First-principles data

O_i point defect near the interface of a-SiO2 on a-InGaZnO4, 3.2 Å into the amorphous InGaZnO4 from interface 2, bonded to 2 In + 1 O at charge +1, bonded to 3 In + 1 Zn at charge -2; HISS (remark: one site in one model; shallow levels aren't counted; includes a wider rearrangement of the stack); stable charge state at the VBM of amorphous InGaZnO4: 1 e; stable defect charge for the Fermi level at the bottom of the conduction band of amorphous InGaZnO4: -2 e
substitutional carbon (C_O) with additional fluorine near the a-Al2O3/a-InGaZnO4 heterointerface, in the amorphous InGaZnO4, 6.3 Å away from interface 2; r²SCAN (remark: one site in one model; shallow levels aren't counted; includes a wider rearrangement of the stack); stable charge state at the VBM of amorphous InGaZnO4: 4 e; stable defect charge for the Fermi level at the bottom of the conduction band of amorphous InGaZnO4: 3 e
O vacancy near the amorphous HfO2/amorphous InGaZnO4 interface, in the amorphous InGaZnO4, 6.3 Å away from interface 1; HSE06 (remark: one site in one model; shallow levels aren't counted; a nearby site is lower; a lower state of another sort isn't counted; includes a wider rearrangement of the stack; a lower structure may be missing); stable charge state at the VBM of amorphous InGaZnO4: 2 e; stable defect charge for the Fermi level at the bottom of the conduction band of amorphous InGaZnO4: 0.00 e